Calculated properties

1. CuHg₂GaS₄ [Ama2]: DFT-PBEsol atomic volume 21.5 Å³/atom
2. La₃Ru₂Zn₄ [C2/m]: PET-OMat-S (machine-learned potential) bulk modulus 61 GPa
3. Ag₂HgSiSe₂Te₂ [Pm], -1.2% uniaxial strain along [001]: DFT-r2SCAN ΔE vs. the undeformed cell 0.512 meV per atom, σ (uniaxial, tension positive) -0.463 GPa
4. MgCu₂WN₄ [I4̄2m], -3% uniaxial strain along [100]: PET-MAD-S 1.6 (machine-learned potential) atomic volume 11.8 Å³/atom
5. Co₂O [Pnnm], on the lattice of Co2N: AM05 calculated VBM–CBM gap 0.00 eV
6. Mn4FePtNi4 [P4mm], +1.6% biaxial strain in the (001) plane: DFT-PBEsol cell length a 2.940 angstrom, lattice parameter c 14.04 angstrom, density 9.652 g/cm³, average nearest-neighbour interatomic distance 2.482 angstrom, shortest Pt–neighbor distance in the first coordination shell 2.556 angstrom, longest Pt bond length in the first coordination shell 2.951 angstrom
7. AuTaNbSb₃ [I2₁2₁2₁]: DFT-r2SCAN mean density of states in a window of roughly ±0.4 eV centred on E_F 0.501 states/eV per atom
8. Pt₂NiPdSe₈ [P1̄], on the lattice of Pt2NiPdS8: SG4 mean density of states in a window of roughly ±0.4 eV centred on E_F 0.414 states/eV per atom
9. La₂GeBr₂ [P3̄m1]: LDA+SOC (remark: doubtful: the gap is so narrow that the bands may be inverted) directional harmonic mean hole mass ⟨1/m_h*⟩⁻¹ 0.799 m_e
10. In2ZrSe3 [P21/m], +2.4% biaxial strain in the (010) plane, other dimensions held: r²SCAN+rVV10 ΔE vs. the undeformed cell 4.604 meV per atom, avg. in-plane stress (+ = tension) 1.046 GPa
11. V₅MnSi₂ [P4̄m2], +1.5% uniaxial strain along [001]: PET-MAD-S 1.6 (machine-learned potential) atomic volume 12.5 Å³/atom
12. Ni₂AuZn [P4/mmm], at 7.5 GPa: DFT-r2SCAN net magnetization 0.17 Bohr magnetons per atom
13. Ir₄B [R3̄m]: DFT-r2SCAN density 19.48 g/cm³, average nearest-neighbour interatomic distance 2.198 angstrom, cell length a 5.493 angstrom, lattice parameter c 15.26 angstrom, Ir-site bond distance averaged over the first neighbor shell 2.532 angstrom
14. Ti₃VCrN₅ [R3m]: PET-OMat-S (machine-learned potential) atomic volume 9.3 Å³/atom
15. TiCoNi₂Al₄ [P4/mmm]: DFT-PBEsol atomic volume 12.6 Å³/atom
16. TiNbW2Al12 [Pmmm], +1.5% uniaxial strain along [100], other dimensions held: DFT-r2SCAN mean density of states in a window of roughly ±0.4 eV centred on E_F 0.315 states/eV per atom, ΔE vs. the undeformed cell 2.564 meV per atom, σ (uniaxial, tension positive) 3.505 GPa